Simulation summary

Within r²SCAN, PdYb in Pnma is found to have an average partial charge on ytterbium by Bader partitioning of 1.37 e and an average partial charge on palladium by Bader partitioning of -1.37 e.

Within r²SCAN, Ag5AsO4F2 in Amm2 is found to have an average partial charge on silver by Bader partitioning of 0.70 e, an average partial charge on arsenic by Bader partitioning of 2.78 e, an average partial charge on oxygen by Bader partitioning of -1.19 e and an average partial charge on fluorine by Bader partitioning of -0.75 e.

Within r²SCAN+rVV10, Bi2PmK3Se6 in C2/m is found to have an average partial charge on potassium by Bader partitioning of 0.80 e, an average partial charge on promethium by Bader partitioning of 1.88 e, an average partial charge on bismuth by Bader partitioning of 1.20 e and an average partial charge on selenium by Bader partitioning of -1.11 e.

Within r²SCAN, Zn6CuRh2 in C2/m is found to have an average partial charge on rhodium by Bader partitioning of -0.64 e, an average partial charge on copper by Bader partitioning of 0.01 e and an average partial charge on zinc by Bader partitioning of 0.21 e.